At the r²SCAN+rVV10 level, the band of the wag of NH2 bonded to Hf and Si (mixed with the Si-N stretch of NH2 bonded to Hf and Si; the 2nd highest in wavenumber of 3 such; one mode per cell) at the reacting site after the step N-HfCl3* + N2H4 → N-HfCl2(NHNH2)* + HCl (earlier: HfCl4 binds at N-H and loses Cl as HCl) on (0001)-oriented β-Si3N4 with 6.0 NH2 and 6.0 NH surface species per nm² (1.5 nm² cell) (remark: not checked against measurements; the product may have lower forms) shows an integrated IR absorption intensity per cell, polarised along the surface normal of 8.0 km/mol.

At the r²SCAN+rVV10 level, the band of the symmetric Mo-C stretch of CH2 bonded to two Mo and O (mixed with the skeletal bend at O bonded to C and two Mo; skeletal bend at Mo bonded to C and 10 Mo; one mode per cell) at the reacting site after the step OMe* → H2C=O* + H* (earlier: OMe is adsorbed alone) on pristine Mo(110) (1.1 nm² cell) (remark: not checked against measurements; the product may have lower forms) shows an integrated IR absorption intensity per cell, polarised along the surface normal of 0.0 km/mol.